## Rh4AgZnGa2 (space group P4/mmm)
DFT (r2SCAN) results
interband ε2 (0.5 eV): 35
interband ε2 (0.75 eV): 25
interband ε2 (1 eV): 18
interband ε2 (1.25 eV): 16
interband ε2 (1.5 eV): 17
interband ε2 (2 eV): 18

## CoPtCuGa (space group F-43m)
DFT (r2SCAN) results
interband ε2 (3 eV): 7.3
interband ε2 (5 eV): 8.1

## Zr<sub>6</sub>MoRh (space group I4/mmm)
DFT (r2SCAN) results
interband ε2 (3 eV): 18
interband ε2 (5 eV): 9.8

## La2PdPt3Sn2 (space group P3m1)
DFT (r2SCAN) results
interband ε2 (3 eV): 10
interband ε2 (5 eV): 8.6

## Y<sub>3</sub>Pt<sub>2</sub>Si<sub>4</sub> (space group C2/m)
DFT (r2SCAN) results
interband ε2 (0.5 eV): 66
interband ε2 (0.75 eV): 38
interband ε2 (1 eV): 25
interband ε2 (1.25 eV): 21
interband ε2 (1.5 eV): 19
interband ε2 (2 eV): 13

## Nb<sub>12</sub>IrAu<sub>3</sub> (space group Pmmm)
DFT (r2SCAN) results
interband ε2 (0.5 eV): 135
interband ε2 (0.75 eV): 89
interband ε2 (1 eV): 64
interband ε2 (1.25 eV): 49
interband ε2 (1.5 eV): 43
interband ε2 (2 eV): 33

## Au<sub>3</sub>GaSn (space group P2<sub>1</sub>/m)
DFT (r2SCAN) results
interband ε2 (3 eV): 11
interband ε2 (5 eV): 4.8

## Ca<sub>2</sub>IrCu<sub>3</sub> (space group R-3m)
DFT (r2SCAN) results
interband ε2 (3 eV): 9.2
interband ε2 (5 eV): 6.5

## Ta2Au (space group I4/mmm)
DFT (r2SCAN) results
interband ε2 (3 eV): 15
interband ε2 (5 eV): 12

## Gd<sub>3</sub>CCl<sub>3</sub> (space group I4<sub>1</sub>32)
DFT (r2SCAN) results
interband ε2 (0.5 eV): 14
interband ε2 (0.75 eV): 14
interband ε2 (1 eV): 19
interband ε2 (1.25 eV): 11
interband ε2 (1.5 eV): 7.2
interband ε2 (2 eV): 3.8

## LaRhGeO (space group P4/nmm)
DFT (r2SCAN) results
interband ε2 (3 eV): 8.2
interband ε2 (5 eV): 5.1

## SrPd<sub>3</sub>Sb (space group Imma)
DFT (r2SCAN) results
interband ε2 (3 eV): 10
interband ε2 (5 eV): 4.4

## La<sub>2</sub>Ni<sub>4</sub>CuSb<sub>3</sub> (space group P-4m2)
DFT (r2SCAN) results
interband ε2 (0.5 eV): 74
interband ε2 (0.75 eV): 33
interband ε2 (1 eV): 25
interband ε2 (1.25 eV): 20
interband ε2 (1.5 eV): 17
interband ε2 (2 eV): 14

## Mg<sub>4</sub>Ir<sub>2</sub>B<sub>3</sub> (space group C2/m)
DFT (r2SCAN) results
interband ε2 (3 eV): 10
interband ε2 (5 eV): 8.1

## Pd<sub>6</sub>Pt<sub>2</sub>Bi (space group C2/m)
DFT (r2SCAN) results
interband ε2 (3 eV): 12
interband ε2 (5 eV): 5.8

## ZrNi<sub>5</sub>Si (space group P4/mmm)
DFT (r2SCAN) results
interband ε2 (0.5 eV): 15
interband ε2 (0.75 eV): 22
interband ε2 (1 eV): 32
interband ε2 (1.25 eV): 42
interband ε2 (1.5 eV): 41
interband ε2 (2 eV): 33

## nickel monoboride (space group P2<sub>1</sub>2<sub>1</sub>2<sub>1</sub>)
DFT (r2SCAN) results
interband ε2 (0.5 eV): 99
interband ε2 (0.75 eV): 51
interband ε2 (1 eV): 35
interband ε2 (1.25 eV): 29
interband ε2 (1.5 eV): 23
interband ε2 (2 eV): 18

## MgRuGe (space group I4mm)
DFT (r2SCAN) results
interband ε2 (0.5 eV): 0.00
interband ε2 (0.75 eV): 0.16
interband ε2 (1 eV): 3.1
interband ε2 (1.25 eV): 11
interband ε2 (1.5 eV): 23
interband ε2 (2 eV): 18

## Sc<sub>3</sub>PtN (space group Pm-3m)
DFT (r2SCAN) results
interband ε2 (0.5 eV): 37
interband ε2 (0.75 eV): 40
interband ε2 (1 eV): 21
interband ε2 (1.25 eV): 9.3
interband ε2 (1.5 eV): 8.8
interband ε2 (2 eV): 9.0

## YZr<sub>2</sub>As<sub>3</sub> (space group Immm)
DFT (r2SCAN) results
interband ε2 (0.5 eV): 27
interband ε2 (0.75 eV): 24
interband ε2 (1 eV): 11
interband ε2 (1.25 eV): 7.4
interband ε2 (1.5 eV): 6.8
interband ε2 (2 eV): 7.7

## La3Sn4 (space group Cmcm)
DFT (r2SCAN) results
interband ε2 (0.5 eV): 26
interband ε2 (0.75 eV): 28
interband ε2 (1 eV): 30
interband ε2 (1.25 eV): 30
interband ε2 (1.5 eV): 27
interband ε2 (2 eV): 21

## Hf6ZnAl (space group P4/mmm)
DFT (r2SCAN) results
interband ε2 (0.5 eV): 70
interband ε2 (0.75 eV): 51
interband ε2 (1 eV): 53
interband ε2 (1.25 eV): 48
interband ε2 (1.5 eV): 34
interband ε2 (2 eV): 25

## Mg<sub>2</sub>NbPt<sub>9</sub> (space group P4/mmm)
DFT (r2SCAN) results
interband ε2 (3 eV): 18
interband ε2 (5 eV): 6.0

## Y<sub>5</sub>Rh<sub>4</sub>Cu (space group P4/mmm)
DFT (r2SCAN) results
interband ε2 (3 eV): 8.4
interband ε2 (5 eV): 9.5

## PbNbS<sub>2</sub> (space group P6<sub>3</sub>/mmc)
DFT (r2SCAN) results
interband ε2 (0.5 eV): 14
interband ε2 (0.75 eV): 9.2
interband ε2 (1 eV): 8.4
interband ε2 (1.25 eV): 4.2
interband ε2 (1.5 eV): 13
interband ε2 (2 eV): 10

## BaMg<sub>2</sub>Rh (space group Cmcm)
DFT (r2SCAN) results
interband ε2 (0.5 eV): 42
interband ε2 (0.75 eV): 40
interband ε2 (1 eV): 22
interband ε2 (1.25 eV): 20
interband ε2 (1.5 eV): 22
interband ε2 (2 eV): 14

## La<sub>2</sub>Cu<sub>7</sub>Zn<sub>2</sub>Al (space group P2/m)
DFT (r2SCAN) results
interband ε2 (0.5 eV): 105
interband ε2 (0.75 eV): 69
interband ε2 (1 eV): 47
interband ε2 (1.25 eV): 29
interband ε2 (1.5 eV): 20
interband ε2 (2 eV): 8.9

## Ag2Pt2O7 (space group Fd-3m)
DFT (r2SCAN) results
interband ε2 (0.5 eV): 37
interband ε2 (0.75 eV): 29
interband ε2 (1 eV): 23
interband ε2 (1.25 eV): 14
interband ε2 (1.5 eV): 10
interband ε2 (2 eV): 4.9

## La<sub>2</sub>Cu<sub>2</sub>Sn<sub>3</sub> (space group Cmcm)
DFT (r2SCAN) results
interband ε2 (3 eV): 15
interband ε2 (5 eV): 8.8

## Ta3Be2B4 (space group C2/m)
DFT (r2SCAN) results
interband ε2 (0.5 eV): 38
interband ε2 (0.75 eV): 20
interband ε2 (1 eV): 12
interband ε2 (1.25 eV): 13
interband ε2 (1.5 eV): 17
interband ε2 (2 eV): 22

## LuPtIn (space group P-62m)
DFT (r2SCAN) results
interband ε2 (0.5 eV): 37
interband ε2 (0.75 eV): 23
interband ε2 (1 eV): 25
interband ε2 (1.25 eV): 23
interband ε2 (1.5 eV): 20
interband ε2 (2 eV): 17

## Au<sub>8</sub>Sn (space group Immm)
DFT (r2SCAN) results
interband ε2 (0.5 eV): 131
interband ε2 (0.75 eV): 66
interband ε2 (1 eV): 30
interband ε2 (1.25 eV): 14
interband ε2 (1.5 eV): 10
interband ε2 (2 eV): 6.9